1. O interstitial defect in amorphous InGaZnO₄, at a site where it rests at charge 0 as a peroxide ion, with O bonded to Zn at 1.94 Å, In at 2.19 Å, and O bonded to In at 2.16 Å, In at 2.20 Å, In at 2.30 Å: DD-PBE0 (remark: a learned potential made the glass; not checked against measurements, and a related check on crystals missed; one site in one model) transition level below conduction band (0/-2) 1.13 eV, transition level above valence band (0/-2) 2.40 eV